Relaxed structures from a DFT study of As on N's site at the perfect screw dislocation in BN (F-43m)

They can include metastable forms and reference structures, such as a clean host or a free molecule. Learned potentials proposed many of the starting structures, and made any amorphous part.

Carriers that the clean core traps (288 B and 288 N atoms, charge -2, net moment 2 μB), relaxed in r2SCAN:
576
Lattice="13.5706 -12.5353 1.2763 13.1723 12.5353 -1.2763 0 0 10.2107" pbc="T T T"
N 7.884 5.999 -0.611
B 9.375 6.502 -0.483
N 9.379 8.048 -0.458
N 10.877 3.886 -0.358
N 16.784 6.03 -0.354
B 18.265 6.561 -0.427
N 15.317 3.931 -0.274
B 12.351 4.418 -0.313
B 16.788 4.469 -0.326
N 12.347 5.982 -0.336
B 13.82 6.519 -0.309
N 13.813 8.082 -0.282
B 10.853 8.578 -0.34
B 15.283 8.622 -0.274
N 10.852 10.131 -0.252
N 13.874 1.822 -0.159
B 15.331 2.364 -0.192
N 15.262 10.187 -0.194
B 12.302 10.677 -0.167
B 9.498 0.187 -0.004
B 25.086 0.22 0.016
B 2.738 0.282 0.029
B 13.914 0.252 -0.021
B 16.92 -1.804 0.184
N 8.158 -0.39 0.244
B 7.041 0.393 0.243
N 2.707 1.851 0.17
N 11.051 -2.404 0.252
B 4.165 2.393 0.251
N 4.159 3.954 0.338
N 19.945 -2.333 0.45
N 9.578 -4.487 0.458
B 19.949 -3.89 0.502
B 8.088 -1.848 0.494
N 7.13 1.884 0.483
B 22.01 2.332 0.504
N 22.01 3.899 0.522
B 5.638 4.481 0.452
B 7.131 6.542 0.596
B 6.578 -3.891 0.774
N 6.574 -2.334 0.826
B 21.459 -1.848 0.782
N 20.501 1.884 0.793
B 8.639 2.332 0.773
N 8.639 3.898 0.754
B 19.01 4.481 0.824
N 10.123 5.971 0.841
N 19.011 6.034 0.802
N 5.087 -4.415 0.871
N 17.531 3.954 0.938
B 10.126 4.41 0.858
B 11.601 6.499 0.918
B 16.04 6.545 0.945
N 11.599 8.057 0.948
N 21.53 -0.389 1.032
B 20.413 0.394 1.032
B 17.537 2.393 1.025
N 13.101 3.904 0.996
B 14.571 4.443 0.992
N 14.565 6.007 0.967
N 16.032 8.108 0.969
B 13.067 8.597 1.005
B 3.549 -1.804 1.092
N 11.661 1.796 1.074
N 16.078 1.851 1.106
B 13.117 2.336 1.076
N 13.054 10.159 1.086
B 14.507 10.704 1.125
N 25.848 -0.293 1.25
B 16.109 0.282 1.248
N 10.297 -0.324 1.335
N 14.667 -0.264 1.295
N 3.487 -0.235 1.261
N 19.051 -0.211 1.273
B 11.715 0.22 1.26
B 22.869 0.187 1.281
B 0.542 0.252 1.297
B 4.925 0.311 1.339
B 14.706 -1.831 1.427
N 11.859 -10.74 1.479
B 13.316 -10.199 1.477
B 13.265 -3.939 1.548
N 13.253 -2.376 1.466
N 17.685 -2.325 1.539
B 10.298 -1.88 1.525
N 4.909 1.878 1.525
N 13.3 -8.631 1.557
B 14.77 -8.093 1.56
N 14.764 -6.528 1.586
B 11.8 -6.036 1.634
B 16.239 -5.99 1.608
N 11.798 -4.478 1.604
N 16.231 -4.427 1.583
B 17.708 -3.892 1.622
B 19.156 -1.783 1.56
N 22.798 1.777 1.613
B 10.325 -8.125 1.694
N 10.321 -6.564 1.712
N 8.843 -2.424 1.708
B 6.378 2.413 1.701
N 19.21 -6.501 1.75
B 8.832 -3.948 1.779
N 6.384 3.957 1.774
N 20.703 -4.441 1.865
B 7.882 4.443 1.943
B 21.253 4.443 1.886
N 7.884 5.999 1.941
B 7.33 -5.994 1.956
N 7.332 -4.441 1.964
B 22.203 -3.948 2.05
N 22.215 -2.424 2.121
B 19.749 2.413 2.127
N 19.756 3.957 2.055
B 9.375 6.502 2.07
B 18.265 6.561 2.126
N 9.379 8.048 2.095
B 4.337 -3.892 2.207
N 9.427 1.777 2.216
N 10.877 3.886 2.194
B 12.351 4.418 2.239
B 16.788 4.469 2.226
N 12.347 5.982 2.217
N 16.784 6.03 2.199
B 13.82 6.519 2.243
B 10.853 8.578 2.213
N 4.314 -2.325 2.29
B 23.67 -1.88 2.304
B 5.784 -1.783 2.268
N 18.28 1.878 2.304
B 10.89 2.312 2.272
N 15.317 3.931 2.279
N 13.813 8.082 2.27
B 15.283 8.622 2.279
N 10.852 10.131 2.301
N 13.874 1.822 2.394
B 15.331 2.364 2.36
N 15.262 10.187 2.359
B 12.302 10.677 2.386
N 1.295 -0.264 2.534
N 23.668 -0.324 2.494
B 9.498 0.187 2.548
B 13.914 0.252 2.532
B 18.296 0.312 2.49
N 12.476 -0.293 2.579
N 5.68 -0.211 2.556
N 16.858 -0.235 2.568
B 25.086 0.22 2.569
B 2.738 0.282 2.581
N 14.073 -10.713 2.711
B 15.53 -10.171 2.745
N 15.461 -2.349 2.746
B 12.501 -1.859 2.719
B 16.92 -1.804 2.737
N 2.707 1.851 2.722
B 11.089 -10.224 2.833
N 15.516 -8.605 2.826
N 14.012 -4.453 2.835
B 15.482 -3.913 2.826
N 11.051 -2.404 2.804
N 8.158 -0.39 2.797
B 7.041 0.393 2.796
B 4.165 2.393 2.803
N 11.076 -8.65 2.911
B 12.55 -8.118 2.866
B 16.987 -8.067 2.879
N 12.545 -6.553 2.888
N 16.983 -6.505 2.906
B 14.019 -6.016 2.862
B 11.052 -3.957 2.893
N 4.159 3.954 2.89
B 9.574 -6.033 3.035
B 18.464 -5.975 2.979
N 9.578 -4.487 3.011
N 18.459 -4.415 2.957
N 19.945 -2.333 3.003
B 8.088 -1.848 3.047
N 7.13 1.884 3.036
B 5.638 4.481 3.004
B 19.949 -3.89 3.054
B 22.011 2.332 3.056
N 22.01 3.898 3.075
B 7.131 6.541 3.149
N 8.083 -6.536 3.164
B 6.578 -3.891 3.327
B 21.459 -1.848 3.335
N 20.501 1.883 3.345
B 8.639 2.332 3.325
N 8.639 3.898 3.306
N 5.087 -4.415 3.424
N 6.574 -2.334 3.379
B 10.126 4.41 3.411
B 19.01 4.481 3.377
N 10.123 5.971 3.393
N 19.011 6.034 3.355
N 13.101 3.904 3.548
N 17.531 3.954 3.491
B 14.571 4.443 3.545
N 14.565 6.007 3.519
B 11.601 6.499 3.471
B 16.04 6.545 3.497
N 11.599 8.057 3.501
N 16.032 8.108 3.522
B 3.549 -1.804 3.644
N 21.53 -0.39 3.584
B 20.413 0.393 3.584
N 11.661 1.796 3.626
B 13.117 2.336 3.628
B 17.537 2.393 3.578
B 13.067 8.597 3.558
N 13.054 10.159 3.639
N 16.078 1.851 3.659
B 14.507 10.704 3.678
N 14.667 -0.264 3.848
N 25.848 -0.293 3.802
N 3.487 -0.235 3.814
N 19.052 -0.211 3.826
B 11.715 0.22 3.813
B 22.869 0.187 3.833
B 0.542 0.252 3.85
B 16.109 0.282 3.8
N 10.297 -0.324 3.888
B 4.925 0.311 3.892
N 11.86 -10.74 4.031
B 13.316 -10.199 4.029
N 13.253 -2.376 4.019
B 14.706 -1.831 3.98
N 13.3 -8.631 4.109
B 14.77 -8.093 4.113
N 14.764 -6.528 4.138
N 16.231 -4.427 4.136
B 13.265 -3.939 4.1
N 17.685 -2.325 4.091
B 10.298 -1.88 4.077
B 19.156 -1.783 4.113
N 4.909 1.878 4.077
B 10.325 -8.125 4.247
B 11.8 -6.036 4.187
B 16.239 -5.99 4.16
N 11.798 -4.478 4.157
B 17.708 -3.892 4.174
N 22.798 1.777 4.165
N 10.321 -6.564 4.265
N 19.21 -6.501 4.303
B 8.832 -3.948 4.332
N 8.843 -2.424 4.261
B 6.378 2.413 4.253
N 6.384 3.957 4.326
N 20.703 -4.441 4.418
B 21.253 4.443 4.439
B 7.33 -5.994 4.509
N 7.332 -4.441 4.517
B 7.882 4.443 4.495
N 7.884 5.999 4.494
B 22.203 -3.948 4.603
N 19.756 3.957 4.608
B 9.375 6.502 4.622
N 9.379 8.048 4.647
N 22.214 -2.424 4.674
B 19.749 2.413 4.68
N 10.877 3.886 4.747
B 18.265 6.56 4.678
B 4.337 -3.892 4.76
N 4.314 -2.325 4.843
B 5.784 -1.783 4.821
N 9.427 1.777 4.769
B 10.89 2.312 4.825
N 15.317 3.931 4.832
B 12.351 4.418 4.792
B 16.788 4.469 4.779
N 12.347 5.982 4.769
N 16.784 6.03 4.752
B 13.82 6.519 4.796
N 13.813 8.082 4.823
B 10.853 8.578 4.765
B 15.283 8.622 4.832
B 23.67 -1.88 4.857
N 13.874 1.822 4.947
N 18.28 1.878 4.857
B 15.331 2.364 4.913
N 10.852 10.131 4.853
N 15.262 10.187 4.912
B 12.302 10.677 4.938
N 23.668 -0.324 5.046
B 18.296 0.312 5.043
N 1.295 -0.264 5.087
N 12.476 -0.293 5.132
N 5.68 -0.211 5.109
N 16.859 -0.235 5.12
B 9.498 0.187 5.101
B 25.086 0.22 5.122
B 2.738 0.282 5.134
B 13.914 0.252 5.084
N 14.073 -10.713 5.264
B 15.53 -10.171 5.297
N 15.461 -2.349 5.299
B 12.501 -1.859 5.272
B 16.92 -1.804 5.29
N 8.158 -0.39 5.349
B 7.041 0.393 5.349
N 2.707 1.851 5.275
B 11.089 -10.224 5.385
N 15.516 -8.605 5.379
B 12.55 -8.118 5.419
B 16.987 -8.067 5.431
N 12.545 -6.553 5.441
B 14.019 -6.016 5.414
N 14.012 -4.453 5.388
B 11.052 -3.957 5.445
B 15.482 -3.913 5.379
N 11.051 -2.404 5.357
B 4.165 2.393 5.356
N 4.159 3.954 5.443
N 11.076 -8.65 5.463
N 16.983 -6.505 5.459
B 18.464 -5.975 5.532
N 18.459 -4.415 5.51
B 9.574 -6.033 5.588
N 9.578 -4.487 5.563
B 19.949 -3.891 5.607
N 19.945 -2.334 5.556
B 8.088 -1.848 5.599
N 7.13 1.884 5.588
B 22.01 2.332 5.609
N 22.01 3.898 5.628
B 5.638 4.481 5.557
N 8.083 -6.536 5.717
B 7.131 6.541 5.701
B 6.578 -3.891 5.88
N 6.574 -2.334 5.932
B 21.459 -1.849 5.888
N 20.501 1.883 5.898
B 8.639 2.332 5.878
N 8.639 3.898 5.859
B 19.01 4.481 5.93
N 10.123 5.971 5.946
N 19.011 6.034 5.907
N 5.087 -4.415 5.977
N 17.531 3.954 6.043
B 10.126 4.41 5.964
B 11.601 6.499 6.024
N 21.529 -0.39 6.137
B 20.413 0.393 6.139
B 17.537 2.393 6.131
N 13.101 3.904 6.101
B 14.571 4.443 6.098
N 14.565 6.007 6.072
B 16.04 6.545 6.05
N 11.599 8.057 6.053
N 16.032 8.108 6.075
B 13.067 8.597 6.11
B 3.549 -1.804 6.197
N 11.661 1.796 6.179
N 16.078 1.851 6.212
B 13.117 2.336 6.181
N 13.054 10.159 6.191
B 14.507 10.704 6.231
N 10.297 -0.324 6.44
N 14.667 -0.264 6.4
N 25.848 -0.293 6.355
N 3.487 -0.235 6.366
N 19.051 -0.211 6.379
B 11.715 0.22 6.365
B 22.869 0.187 6.386
B 0.542 0.252 6.402
B 4.925 0.311 6.444
B 16.109 0.282 6.353
B 14.706 -1.831 6.532
N 11.859 -10.74 6.584
B 13.316 -10.199 6.582
N 13.253 -2.376 6.572
N 17.685 -2.325 6.644
B 10.298 -1.88 6.63
N 4.909 1.878 6.63
N 13.3 -8.631 6.662
B 14.77 -8.093 6.665
N 14.764 -6.528 6.691
B 11.8 -6.036 6.739
B 16.239 -5.99 6.713
N 11.798 -4.478 6.71
N 16.231 -4.428 6.688
B 13.265 -3.939 6.653
B 17.708 -3.892 6.727
B 19.156 -1.784 6.666
N 22.798 1.777 6.718
B 10.325 -8.125 6.799
N 10.321 -6.564 6.817
N 8.843 -2.424 6.814
B 6.378 2.413 6.806
N 19.21 -6.501 6.855
B 8.832 -3.948 6.884
N 6.384 3.957 6.879
N 20.703 -4.441 6.97
B 7.882 4.443 7.048
B 21.253 4.443 6.992
N 7.884 5.999 7.047
B 7.33 -5.994 7.062
N 7.332 -4.441 7.069
B 22.203 -3.948 7.155
N 22.214 -2.424 7.226
B 19.749 2.413 7.233
N 19.756 3.957 7.16
B 9.375 6.502 7.175
B 18.265 6.561 7.231
N 9.379 8.048 7.2
B 4.337 -3.892 7.312
N 9.427 1.777 7.321
N 10.877 3.886 7.3
B 12.351 4.418 7.345
B 16.788 4.469 7.332
N 12.347 5.982 7.322
N 16.784 6.03 7.304
B 13.82 6.519 7.349
B 10.853 8.578 7.318
N 4.314 -2.325 7.395
B 23.67 -1.88 7.409
B 5.784 -1.783 7.374
N 18.28 1.878 7.41
B 10.89 2.312 7.378
N 15.317 3.931 7.385
N 13.813 8.082 7.376
B 15.283 8.622 7.384
N 10.852 10.131 7.406
N 13.874 1.822 7.499
B 15.331 2.364 7.466
N 15.262 10.187 7.464
B 12.302 10.677 7.491
N 1.295 -0.264 7.639
N 23.668 -0.324 7.599
B 13.914 0.252 7.637
B 18.296 0.311 7.596
N 12.476 -0.293 7.684
N 5.68 -0.211 7.661
N 16.858 -0.235 7.673
B 9.498 0.187 7.654
B 25.086 0.22 7.674
B 2.738 0.282 7.687
N 14.073 -10.713 7.816
B 12.501 -1.859 7.825
B 16.92 -1.804 7.842
N 2.707 1.851 7.828
B 11.088 -10.224 7.938
B 15.53 -10.171 7.85
N 15.516 -8.605 7.931
N 14.012 -4.453 7.94
B 15.482 -3.913 7.932
N 11.051 -2.404 7.91
N 15.461 -2.349 7.852
N 8.158 -0.39 7.902
B 7.041 0.393 7.901
B 4.165 2.393 7.909
N 11.076 -8.65 8.016
B 12.55 -8.118 7.971
B 16.987 -8.067 7.984
N 12.545 -6.553 7.994
N 16.983 -6.505 8.012
B 14.019 -6.016 7.967
B 11.052 -3.957 7.998
N 4.159 3.954 7.996
B 9.574 -6.033 8.141
B 18.464 -5.975 8.085
N 9.578 -4.487 8.116
N 18.459 -4.415 8.063
N 19.945 -2.334 8.108
N 7.13 1.884 8.141
B 5.638 4.481 8.11
B 19.949 -3.891 8.16
B 8.088 -1.848 8.152
B 22.01 2.332 8.162
N 22.01 3.898 8.18
N 8.083 -6.536 8.269
B 7.131 6.541 8.254
B 6.578 -3.891 8.432
B 21.459 -1.848 8.44
B 8.639 2.332 8.431
N 8.639 3.898 8.412
N 5.087 -4.415 8.529
N 6.574 -2.334 8.484
N 20.501 1.884 8.451
B 10.126 4.41 8.517
B 19.01 4.481 8.482
N 10.123 5.971 8.499
N 19.011 6.034 8.46
N 17.531 3.954 8.596
N 14.565 6.007 8.625
B 11.601 6.499 8.576
B 16.04 6.545 8.603
N 11.599 8.057 8.606
N 16.032 8.108 8.627
B 3.549 -1.804 8.75
N 21.529 -0.39 8.69
B 20.413 0.393 8.692
N 11.661 1.796 8.732
B 13.117 2.336 8.734
B 17.537 2.393 8.684
N 13.101 3.904 8.654
B 14.571 4.443 8.65
B 13.067 8.597 8.663
N 13.054 10.159 8.744
N 16.078 1.851 8.765
B 14.507 10.704 8.783
N 25.848 -0.293 8.908
N 3.487 -0.235 8.919
N 19.051 -0.211 8.931
B 11.715 0.22 8.918
B 22.869 0.187 8.939
B 16.109 0.282 8.906
N 10.297 -0.324 8.993
N 14.667 -0.264 8.953
B 0.542 0.252 8.955
B 4.925 0.311 8.997
N 11.859 -10.74 9.137
B 13.316 -10.199 9.135
N 13.253 -2.376 9.124
B 14.706 -1.831 9.085
N 13.3 -8.631 9.215
B 14.77 -8.093 9.218
N 14.764 -6.528 9.244
N 16.23 -4.428 9.241
B 13.265 -3.939 9.206
N 17.685 -2.325 9.197
B 10.298 -1.88 9.183
B 19.155 -1.783 9.218
N 4.909 1.878 9.183
B 11.799 -6.036 9.292
B 16.239 -5.99 9.266
N 11.798 -4.478 9.263
B 17.708 -3.892 9.28
N 22.798 1.777 9.271
B 10.324 -8.125 9.352
N 10.321 -6.564 9.37
N 19.21 -6.501 9.408
B 8.832 -3.948 9.437
N 8.843 -2.424 9.366
B 6.378 2.413 9.359
N 6.384 3.957 9.431
N 20.703 -4.441 9.523
B 21.253 4.443 9.544
B 7.33 -5.994 9.614
N 7.332 -4.441 9.622
B 7.882 4.443 9.601
B 22.203 -3.948 9.708
N 19.756 3.957 9.713
N 22.215 -2.424 9.779
B 19.749 2.413 9.786
B 4.337 -3.892 9.865
N 4.314 -2.325 9.948
B 5.784 -1.783 9.926
N 9.427 1.777 9.874
B 10.89 2.312 9.93
B 23.67 -1.88 9.962
N 18.28 1.878 9.962
B 18.296 0.311 10.148
N 1.295 -0.264 10.192
N 12.476 -0.293 10.237
N 23.668 -0.324 10.152
N 5.68 -0.211 10.214
N 16.858 -0.235 10.226
N 14.073 -10.713 10.369
B 15.53 -10.171 10.403
N 15.461 -2.349 10.404
B 12.501 -1.859 10.377
B 11.088 -10.224 10.491
N 15.516 -8.605 10.484
B 12.55 -8.118 10.524
B 16.987 -8.067 10.537
N 12.545 -6.553 10.546
B 14.019 -6.016 10.52
N 14.012 -4.453 10.493
B 15.482 -3.913 10.484
N 11.076 -8.65 10.569
N 16.983 -6.505 10.564
B 18.464 -5.975 10.637
N 18.459 -4.415 10.615
B 11.052 -3.957 10.551
B 9.574 -6.033 10.693
N 8.083 -6.536 10.822
